Calculated properties

Compound, Space group, System, Method, Remark, Antimony-121 hyperfine interaction tensor eigenvalue of least magnitude [MHz], Intermediate-magnitude principal value of the ¹²¹Sb hyperfine tensor [MHz], ¹²¹Sb HFC tensor principal component (largest in magnitude) [MHz]
diamond cubic Si, Fd-3m, "Au on Si's site next to Sb on Si's site, charge -1, spin 1/2, about Cs symmetry, nucleus: Sb with 3 Si at 2.53 Å and 1 Au at 2.64 Å, part of the defect, 2.64 Å from the atom with the most spin", HSE06, the isotropic part lacks core polarization, -90.5, -92.2, -96.1